Computed values

According to r2SCAN, substitutional Te on the Si site at the C49-TiSi₂(010)/Si(001) interface (0.84×10¹⁴ per cm²) (remark: the contact is strongly strained; an idealized interface; this method failed its lab check) has an impurity energy at the interface relative to the Si interior of -2.36 eV and a segregation energy E_seg referenced to C49-TiSi₂ bulk (negative = favors interface) of -2.86 eV.